Simulation summary

[transition-state theory on r2SCAN-D4//PBE0-D3(BJ)] gas-phase reaction AlH3(NMe3) + NH3 → AlH2(NH2)(NMe3) + H2 (remark: not checked against measurements; the barrier from the reactants' complex may be much higher): base-10 logarithm of the per-molecule reaction rate in s⁻¹ at 200 °C and p(co-reactant) = 100 Pa = -3.4, base-10 logarithm of the per-molecule reaction rate in s⁻¹ at 300 °C and p(co-reactant) = 100 Pa = -2.3, base-10 logarithm of the per-molecule reaction rate in s⁻¹ at 400 °C and p(co-reactant) = 100 Pa = -1.5
[PBEsol + Landauer transport] the fcc Rh(111) / 7.1 O atoms per nm² / fcc Rh(111) junction, listed from the bottom up, close-packed rows parallel, the two leads aligned (remark: the same calculation in r2SCAN missed its lab check on sharp joins of pure metals; an idealized interface; a lower structure may exist): RA = 0.319 fΩ m², mean electron reflectance = 40.8 %, Landauer conductance per unit area = 1.282 ×10¹⁵ S/m²
[r2SCAN] interstitial molecular O2 in amorphous In-Ga-Zn-O with In:Ga:Zn of 5:1:3, at a site beside a void where it rests at charge 0 as a triplet O2 molecule, with O bonded to Zn at 2.47 Å, In at 2.64 Å, and O bonded to Zn at 2.40 Å, Fermi level at the conduction band minimum, against O2 gas (remark: a learned potential made the glass; not checked against measurements, and a related check on crystals missed; without dispersion; one site in one model; in a larger cell the conduction band may take its electrons): defect formation energy, q = -2 = 0.34 eV
[PBEsol] Zr-doped wurtzite Al0.75Sc0.25N with Zr on 12.5% of cation sites and charge-compensating vacancies on 4.17% of cation sites, fully relaxed, single Al28Sc12Zr6N48 SQS (remark: the same calculation in r2SCAN+rVV10 missed its lab check): squared thickness-mode coupling factor k_t² = 26.8 %
[PBEsol] AlRu (Pm-3m), sheared along [1-10] on (110), cell otherwise free to relax: shear force per unit deformed area at 21% shear strain = 17.3 GPa, shear force per unit deformed area at 22.3% shear strain = 17.8 GPa, shear force per unit deformed area at 23.4% shear strain = 17.6 GPa, shear force per unit deformed area at 24.5% shear strain = 16.9 GPa
[HSE06 (partly with r2SCAN force constants) + T-matrix and Boltzmann transport] wurtzite OZn (P6_3mc), P-on-Zn substitution, q = +3, defect density 1×10²⁰ cm⁻³, without phonon-carrier scattering, orientational average (remark: the same calculation in r2SCAN missed its lab check on dopants that give free carriers; the defect's scattering is probably a little low): κ_lat at 300 K with the defect modeled as a pure force-constant perturbation = 23.9 W m-1 K-1
[scalar-relativistic CCSD(T)] an isolated pair of neutral O and Ti atoms, lowest electronic state found, relative to the separate atoms (remark: not checked against measurements): potential energy of interaction with the atoms 0.4 Å apart = 788.6 eV, potential energy of interaction with the atoms 0.45 Å apart = 583.4 eV, potential energy of interaction with the atoms 0.5 Å apart = 429.2 eV, potential energy of interaction with the atoms 0.6 Å apart = 228.6 eV, potential energy of interaction with the atoms 0.7 Å apart = 122.2 eV, potential energy of interaction with the atoms 0.8 Å apart = 65.89 eV
[CCSD(T)//ωB97X-D3(BJ)] cleavage of the PbO–Cl bond in gas-phase PbOCl (remark: not checked against measurements): bond dissociation energy D_0 = 1.64 eV
[LC-ωPBE-D3(BJ)/SMD//B3LYP-D4] the aqueous cleavage of the Si-N bond of Si(NH2)2(OH)-NHSiH3 (a cluster model of silicon nitride) by H3PO4, 3 further explicit waters, etchant at 1 mol/L, associative path (remark: this method missed its lab check; the change with temperature is unreliable; probably overstates the barrier, as another protonated group would leave first; ωB97M-V's Si-N barriers are far below those from measured etch rates): log10 of the Eyring rate constant per bond (s⁻¹) at 80 °C and 1 M etchant = 4.9, log10 of the Eyring rate constant per bond (s⁻¹) at 160 °C and 1 M etchant = 6.3
[BEEF-vdW on rev-vdW-DF2 geometries] bare monoclinic HfO2(001) substrate, ordered monolayer of the phosphonic acid C6H7O3P (R-PO(OH)2 → RPO3H* + H*, R = phenyl, H* on a surface anion), Γ = 2.53 molecules nm⁻², 2/cell (remark: this kind of calculation missed its lab check; such changes were mostly too negative; protons moved, so the layer isn't quite the equation's product; includes a rearrangement of the surface): ΔΦ (vacuum level shift, no band bending) = -2.23 eV
[B2GP-PLYP-D3(BJ)//ωB97X-D3(BJ)] the gas-phase dissociative ionization e⁻ + IrO2Cl → IrO2 + Cl⁺ + 2 e⁻ (remark: not checked against measurements): thermodynamic threshold energy at 0 K = 16.43 eV
[PBE0-D3(BJ)] gas-phase reaction InH3(OMe2) → InH3 + Me2O (remark: this method missed its lab check): BDE at 298 K = 52.3 kJ mol⁻¹, ΔrS(298 K, 1 bar) = 122 J/(mol K)
[B3LYP-D4/C-PCM] aqueous cleavage of the Si-F bond of Si(OH)3-F by water (helped by NH4⁺), 3 additional explicit water molecules, 1 M etchant, associative mechanism (remark: this method missed its lab check): Gibbs energy change at 25 °C on going from the structure at the foot of the ωB97M-V barrier to the one at its top = 70.2 kJ mol⁻¹
[RPBE on r2SCAN geometries] Nb (Im-3m), vacancy-assisted Si migration, substituting for Nb, as a complex with a vacant Nb site (remark: not checked against measurements): migration energy for three-dimensional diffusion = 0.83 eV, highest saddle-point energy for solute jumps, relative to the most stable solute–vacancy pair = 0.83 eV, binding energy of the solute–vacancy pair (positive values mean binding) = 0.44 eV
[r2SCAN] Hf0.5Zr0.5O2 in the monoclinic P21/c phase with cation-site fractions of 3.12% La and 3.12% Gd and a compensating O-site vacancy fraction of 1.56%, fully relaxed, single Hf15Zr15LaGdO63 SQS (remark: not checked against measurements): shortest pseudocubic lattice parameter = 5.157 Å, length of the middle pseudocubic axis = 5.231 Å, longest pseudocubic lattice parameter = 5.334 Å
[ωB97M-V//ωB97X-D3(BJ)] gas-phase dissociative electron attachment e⁻ + MoCl3(OiPr) → MoCl2(OiPr)⁻ + Cl (remark: not checked against measurements): thermodynamic threshold energy at 0 K = 1.62 eV
[PBE0-D3(BJ)//ωB97X-D3(BJ)] the gas-phase dissociative electron attachment e⁻ + C5F12 → n-C4F9 + CF3⁻, parent molecule: perfluoropentane (remark: not checked against measurements): thermodynamic threshold energy at 0 K = 2.09 eV
[HSE06 on r2SCAN+rVV10 geometries] 3-layer stack of GaSe in AbbA BccB AbbA stacking, stacking order: bottom → top, anions: uppercase (remark: not checked against measurements): calculated electronic band gap = 2.2 eV
[CCSD(T)//ωB97X-D3(BJ)] gaseous i-Si4H10, name: isotetrasilane: vertical ionization potential = 9.93 eV, adiabatic ionisation energy = 9.03 eV
[CCSD(T)//ωB97X-D3(BJ)] electron-induced heterolysis AlCl(SH) → AlCl⁺ + SH⁻ in the gas phase (remark: not checked against measurements): thermodynamic threshold energy at 0 K = 8.97 eV
[r2SCAN] polar orthorhombic ZrO2 (space group 29) with a cation-site Sn fraction of 25%, zero stress, single Zr24Sn8O64 SQS, single domain, axis 1 ∥ long axis, axis 3 ∥ P (fluorite reference) (remark: not checked against measurements): elastic stiffness coefficient c11 (Voigt notation) = 107 GPa, elastic stiffness coefficient c22 (Voigt notation) = 340 GPa, elastic stiffness coefficient c33 (Voigt notation) = 317 GPa, elastic stiffness coefficient c23 (Voigt notation) = 105 GPa, elastic stiffness coefficient c13 (Voigt notation) = -10 GPa, elastic stiffness coefficient c12 (Voigt notation) = 53 GPa
[rev-vdW-DF2//r2SCAN+rVV10] a-SiO2 (4.1 OH/nm²), reaction O-H* + Hf(MeCp)2Me2 → O-Hf(MeCp)2Me* + CH4 (Hf(MeCp)2Me2 = dimethylbis(methylcyclopentadienyl)hafnium), lateral cell area: 1.45 nm² (remark: not checked against measurements; one patch of a glass that a learned potential made; the slab has a lower form): adsorbed-product state energy with respect to the isolated reactants = -2.61 eV, E(separated products) − E(separated reactants) = -2.45 eV, energy of desorption of the volatile product = 0.15 eV
[HSE06 on r2SCAN geometries] amorphous multicomponent oxide with In, Ga and Zn cations in a mole ratio of 2:2:1, Ga atom (bonded to 4 O; 3.45 Å from the defect) at interstitial H (charge -1; as a hydroxyl; nearest metals Ga at 2.7 Å, In at 2.7 Å, In at 2.8 Å, In at 2.9 Å and In at 3.1 Å) (remark: such values missed their lab check; a learned potential made the glass; metals trap two of the electrons, and in HSE06 such forms are almost never as stable as charge +1; the sign means little, as η is near 1): C_Q(⁷¹Ga) = 16.9 MHz
[PBEsol on HSE06 geometries] β-Ga2O3 (C2/m), defect pair of a Mg-on-Ga substitution and a H interstitial defect, q = +1, S = 1/2, 6-fold coordinated Ga site with a mean O–Ga distance of 2.00 Å, approximate C1 symmetry: total spin-up minus spin-down population of the Ga atoms = -0.01 electrons, total spin-up minus spin-down population of the H atoms = 0.00 electrons, total spin-up minus spin-down population of the Mg atoms = 0.00 electrons, total spin-up minus spin-down population of the O atoms = 1.02 electrons
[DD-r2SCAN + one-dimensional multiphonon theory with HSE06 coupling] w-AlN, C interstitial defect, spin-polarized, total moment 1 μB at charge state +1 and 2 μB at charge state 0 (remark: the spin is unsure; from an extrapolated curve; depends on where the coupling is taken; such values missed their lab check badly, and real capture can be far faster): σ_p (direct multiphonon, 300 K, q = 0) = 2.2e-23 cm²
[r2SCAN+rVV10//rev-vdW-DF2] SiCl3F(ads) → SiCl2F(ads) + Cl(ads) on tetragonal MoSi2(110) (Mo/Si termination) (remark: the same calculation in rev-vdW-DF2 missed its lab check; the saddle has no imaginary mode on a rigid slab; the barrier may be too low, as DFT didn't follow the whole path): reaction barrier measured from the adsorbed reactant = 0.47 eV, apparent activation barrier, referenced to the gas-phase reactant = -1.17 eV
[optB88-vdW//rev-vdW-DF2] Cl atom transfer from adsorbed CH3Cl to the Si-terminated NbSi2(10-12) surface, leaving CH3* (remark: the same calculation in rev-vdW-DF2 missed its lab check): reaction barrier measured from the adsorbed reactant = 0.63 eV, apparent activation barrier, referenced to the gas-phase reactant = 0.20 eV
[PBEsol] SiZr (Cmcm), randomly placed Zr vacancies, defect-to-lattice-site ratio 6.2:100, corresponding to 12% of the zirconium positions: minimum Zr–Zr nearest-neighbor distance = 3.27 Å, d_min(Zr–Si) = 2.67 Å, minimum Si–Si nearest-neighbor distance = 2.35 Å
[ωB97X-D3(BJ)] gaseous SOCl, name: chlorooxosulfur: S partial atomic charge (Hirshfeld) = 0.31 e, O partial atomic charge (Hirshfeld) = -0.24 e, Cl partial atomic charge (Hirshfeld) = -0.07 e, Hirshfeld spin population on the S atom = 0.55, Hirshfeld spin population on the O atom = 0.37, Hirshfeld spin population on the Cl atom = 0.08
[optB88-vdW//rev-vdW-DF2] the reaction Rh(C2H4)2(Cp)* → Rh(C2H4)(Cp)* + C2H4* on Si-terminated MnP-type RhSi(011) (axes b < a < c) (remark: the same calculation in rev-vdW-DF2 missed its lab check): reaction barrier measured from the adsorbed reactant = 0.45 eV, apparent activation barrier, referenced to the gas-phase reactant = -0.62 eV
[collision-limit rate theory on PBE0-D3(BJ)//ωB97X-D3(BJ)] gas-phase ligand-exchange reaction MoBr4 + Al(CH3)2Cl → MoBr3Cl + Al(CH3)2Br (remark: not checked against measurements; no saddle was found, and the real rate may be far lower): upper limit to log₁₀ k at 100 °C (high-pressure limit, k in cm³ molecule⁻¹ s⁻¹) = -10.1, upper limit to log₁₀ k at 200 °C (high-pressure limit, k in cm³ molecule⁻¹ s⁻¹) = -9.9, upper limit to log₁₀ k at 300 °C (high-pressure limit, k in cm³ molecule⁻¹ s⁻¹) = -9.8, upper limit to log₁₀ k at 400 °C (high-pressure limit, k in cm³ molecule⁻¹ s⁻¹) = -9.7
[HSE06 ΔSCF on r2SCAN+rVV10 geometries] clean InP(110), surface In atom (bonded to 3 P, and to N of the adsorbate; 0.1 Å below the adsorbate-free surface's top heavy atom) beside the adsorbed product of the step SiMe3(NMe2) → SiMe3* + NMe2*, adsorbed at an areal density of 0.68/nm² (remark: its lab check passed, but had no case like this; its calibration, in a metal, may not carry over; the product may have lower forms): binding energy E_b of the indium 3d5/2 level with respect to the vacuum level of the surface without adsorbates (calibrated to one measured line) = 448.77 eV